Simulation summary

When the polar Pca2₁ phase of HfO2 with 6.25 cat.% Sc and H on 3.12% of anion sites (cell and ions relaxed to zero stress, single Hf30Sc2O62H2 SQS cell) is calculated with r2SCAN+rVV10, the calculated density is 10.109 g/cc and the effective frequency of the polar lattice vibrations is 322 cm^-1.
We ran PBEsol on random substitution of nickel by ruthenium in orthorhombic nickel monosilicide in No. 62 (3.1 defects per 100 lattice sites, i.e. 6% of the Ni sublattice) and found that its theoretical density is 6.20 g/cc and its volume change relative to the perfect crystal with the same number of lattice sites (uncertainty at least 0.5 percentage points) is 1.2 %.
We ran r2SCAN+rVV10 on ZrO2:Sn (Pca2₁, Sn on 6.25% of cation sites) ((001) growth plane, 0% biaxial strain, disorder represented by a single quasi-random Zr30Sn2O64 supercell) and found that its calculated density is 6.119 g/cc and its effective frequency of the polar lattice vibrations is 303 cm^-1.
When random substitution of aluminum by palladium in cubic aluminum in No. 225 (N_defects/N_sites = 12.0/100) is calculated with PBEsol, the theoretical density is 3.87 g/cc and the volume change relative to the perfect crystal with the same number of lattice sites (uncertainty at least 0.5 percentage points) is -3.4 %.